hydrogen interstitial (H_i) in amorphous In-La oxide with In:La = 5:1, site-averaged / DD-PBE0 (remark: a learned potential made the glass; not checked against measurements; leaves out levels buried in the valence band, so may be too shallow; some of its traps are shallow in r2SCAN, and may ionise in a larger cell) / occupied Kohn-Sham defect eigenvalue with respect to the CBM at charge -1, OH group beside two trapped electrons: -1.61 eV
O vacancy in amorphous In-Ga-Sn-Zn oxide (In:Ga:Sn:Zn = 2:1:1:2), mean across 3 O positions with 1 In/1 Ga/2 Zn coordination / DFT-HSE06 (remark: a learned potential made the glass; probably too shallow; leaves out levels buried in the valence band; some of its traps are shallow in r2SCAN, and may ionise in a larger cell) / occupied KS defect level relative to the CBM, charge state 0: -1.10 eV
H-occupied O vacancy in amorphous In-Si oxide with In:Si = 14:1, site-averaged / HISS (remark: a learned potential made the glass; not checked against measurements; leaves out levels buried in the valence band, so may be too shallow; some of its traps are shallow in r2SCAN, and may ionise in a larger cell) / occupied KS defect level relative to the CBM, charge state -1: -1.01 eV
hydrogen interstitial (H_i) in amorphous In-Sn oxide with In:Sn = 9:1, site-averaged / HSE06 (relaxed in HSE06) (remark: a learned potential made the glass; not checked against measurements; leaves out levels buried in the valence band, so may be too shallow; some of its traps are shallow in r2SCAN, and may ionise in a larger cell) / occupied Kohn-Sham defect eigenvalue with respect to the CBM at charge -1, OH group beside two trapped electrons: -0.63 eV
an O vacancy in amorphous In-Ti oxide (In:Ti = 5:1), mean over sites / HSE06 (relaxed in HSE06) (remark: a learned potential made the glass; probably too shallow; leaves out levels buried in the valence band, so may be too shallow; some of its traps are shallow in r2SCAN, and may ionise in a larger cell) / occupied KS defect level relative to the CBM, charge state 0: -1.25 eV